Calculated properties

rev-vdW-DF2 run on reaction IrCp(CO)* → Ir(CO)* + (Cp)* on Al/Ir-terminated IrAl(110) finished: Ir-C distance in the transition state (breaking bond) = 2.77 Å, magnitude of the transition state's imaginary frequency (rigid slab) = 3 cm-1, net Bader charge on the adsorbate in the transition state = -1.30 e, zero-point correction to the forward barrier = -0.07 eV
rev-vdW-DF2 run on reaction IrCp(CO)* → Ir(CO)* + (Cp)* on Si-terminated IrSi(011) (axes b < a < c) finished: Ir-C distance in the transition state (breaking bond) = 2.47 Å, magnitude of the transition state's imaginary frequency (rigid slab) = 94 cm-1, net Bader charge on the adsorbate in the transition state = -1.35 e, zero-point correction to the forward barrier = -0.06 eV
rev-vdW-DF2 run on Ir(CH3C(O)CC(CH3)O)(CO)2* → Ir(CO)2* + CH3C(O)CC(CH3)O* on Ir(111) finished: Ir-C distance in the transition state (breaking bond) = 2.60 Å, magnitude of the transition state's imaginary frequency (rigid slab) = 93 cm-1, net Bader charge on the adsorbate in the transition state = -0.45 e, zero-point correction to the forward barrier = 0.02 eV